* ordered Ga$_{0.25}$Al$_{0.75}$P in #215, C interstitial, chemically ordered alloy: r²SCAN Bader charge of the C atom in charge state +2 -2.06 e, Bader charge of the C atom in charge state +1 -2.11 e, Bader charge of the C atom in charge state 0 -2.15 e, Bader charge of the C atom in charge state -1 -2.60 e, Bader charge of the C atom in charge state -2 -2.59 e
* α-NbO$_{2}$, C atom occupying an O lattice site, site 16f (3 × Nb, mean bond length 2.04 Å): r²SCAN Bader charge of the C atom in charge state 0 -1.42 e, Bader charge of the C atom in charge state -1 -1.41 e, Bader charge of the C atom in charge state -2 -1.40 e
* C replacing N in the TiN(001)/m-HfO$_{2}$(010)/TiN(001) stack with 7.5 additional O per square nanometre, electrode surface layer at interface 1, local coordination 5×Ti, areal concentration 9.4×10¹³ cm⁻²: LAK (remark: one site in one model) Bader charge of the C atom -1.75 e
* luzonite Ga3AlAs4 in P-43m, C on Ga's site, an ordered alloy: r²SCAN Bader charge of the C atom in charge state +1 -0.83 e, Bader charge of the C atom in charge state 0 -0.71 e, Bader charge of the C atom in charge state -1 -0.97 e